transition-state theory on HSE06-D3(BJ)//r2SCAN+rVV10 gives the reaction O-H* + Si(nBu)(OH)3 → O-Si(nBu)(OH)2* + H2O (Si(nBu)(OH)3 = butyltrihydroxysilane) on amorphous SiO<sub>2</sub> with 4.1 OH/nm² (1.45 nm² surface unit cell, gas-phase pressure of 10 Pa) (remark: not checked against measurements; one patch of a glass that a learned potential made; the slab has a lower form; with estimated vibrations) an Arrhenius activation energy for product desorption into the gas phase at 250 °C of 0.48 eV and a base-10 logarithm of the product desorption rate constant in s⁻¹ at 250 °C of 9.8.

transition-state theory on ωB97M-V//r2SCAN+rVV10 gives the reaction C2H2N3* + H2O → triazole + OH* at a full inhibitor layer of 1,2,4-triazole (bound by triazole + NH2* → C2H2N3* + NH3; 3.4 per nm²) on a-Si<sub>3</sub>N<sub>4</sub> with 4.3 NH<sub>2</sub>/nm² and 4.3 NH/nm² (1.16 nm² surface unit cell, gas-phase pressure of 10 Pa) (remark: r2SCAN+rVV10 missed its lab check on layers' densities and losses; its edge-sharing tetrahedra may be unusually reactive; one patch of a glass that a learned potential made; the slab has a lower form) an Arrhenius activation energy for product desorption into the gas phase at 250 °C of 0.98 eV and a base-10 logarithm of the product desorption rate constant in s⁻¹ at 250 °C of 7.3.

transition-state theory on optB88-vdW//r2SCAN+rVV10 gives the reaction C2H2N3* + H2 → triazole + H* at a full inhibitor layer of 1,2,4-triazole (bound by triazole → C2H2N3* + ½ H2; 5.4 per nm²) on pristine Cu(111) (1.48 nm² surface unit cell, gas-phase pressure of 10 Pa) (remark: r2SCAN+rVV10 missed its lab check on layers' densities and losses; with estimated vibrations) an Arrhenius activation energy for product desorption into the gas phase at 250 °C of 0.49 eV and a base-10 logarithm of the product desorption rate constant in s⁻¹ at 250 °C of 12.5.

transition-state theory on r2SCAN+rVV10 predicts that the reaction O-H* + Hf(OiPr)4 → O-Hf(OiPr)3* + iPrOH (Hf(OiPr)4 = tetraisopropoxohafnium) at a full inhibitor layer of (dimethylamino)trimethylsilane (bound by SiMe3(NMe2) + H* → SiC3H9* + C2H7N; 2.5 per nm²) on amorphous HfO2 with 6.7 OH per nm² (1.19 nm² cell, gas at 10 Pa) (remark: not checked against measurements; a surface atom is drawn up, over an unknown barrier; one patch of a glass that a learned potential made; with estimated vibrations) has an Arrhenius activation energy for product desorption into the gas phase at 250 °C of 0.63 eV, a log10 of the frequency factor for desorption of the gaseous product in s⁻¹ at 250 °C of 17.4 and a base-10 logarithm of the product desorption rate constant in s⁻¹ at 250 °C of 11.3.

transition-state theory on rev-vdW-DF2//r2SCAN+rVV10 predicts that the reaction Mo(PhEt)(PhEt·H)* + H2 → MoH(PhEt)* + PhEt·H2 on amorphous Al<sub>2</sub>O<sub>3</sub> at 7.2 OH·nm⁻² bearing the O-Mo(PhEt)(PhEt·H)* species left when Mo(PhEt)2 reacts with O-H* and the H goes onto one ethylbenzene ring (2.22 nm² surface unit cell, gas-phase pressure of 10 Pa) (remark: not checked against measurements; one patch of a glass that a learned potential made; the slab has a lower form; with estimated vibrations) has an Arrhenius activation energy for product desorption into the gas phase at 250 °C of 1.09 eV and a base-10 logarithm of the product desorption rate constant in s⁻¹ at 250 °C of 9.0.

transition-state theory on optB88-vdW//r2SCAN+rVV10 predicts that the reaction Co(CO)2(C5H4)* + H2 → Co(CO)(C5H4)(H2)* + CO (with the co-reactant's H-H bond parted) on Cu2O(100) with 5.6 bridging OH per nm² (a model of copper's native oxide), carrying the product of CoCp(CO)2 → C7H4CoO2* + H* (by C-H scission) (1.43 nm² surface unit cell, gas-phase pressure of 10 Pa) (remark: not checked against measurements; the precursor's own reaction is doubtful; with estimated vibrations) has an Arrhenius activation energy for product desorption into the gas phase at 250 °C of 0.18 eV and a base-10 logarithm of the product desorption rate constant in s⁻¹ at 250 °C of 12.4.

transition-state theory on optB88-vdW//r2SCAN+rVV10 predicts that the reaction Ru(tmm)(CO)3 → C7H5O3Ru* + H* (by C-H scission, and then H2O leaves to the gas; Ru(tmm)(CO)3 = tricarbonyl(trimethylenemethane)ruthenium) at a full inhibitor layer of (dimethylamino)trimethylsilane (bound by SiMe3(NMe2) + H* → SiC3H9* + C2H7N; 2.8 per nm²) on (0001) surface of wurtzite CoO bearing 5.7 bridging OH groups per square nanometre, representing cobalt native oxide (1.40 nm² surface unit cell, gas-phase pressure of 10 Pa) (remark: not checked against measurements; this method nearly closes the oxide's gap; with estimated vibrations) has an Arrhenius activation energy for product desorption into the gas phase at 250 °C of 1.15 eV and a base-10 logarithm of the product desorption rate constant in s⁻¹ at 250 °C of 5.7.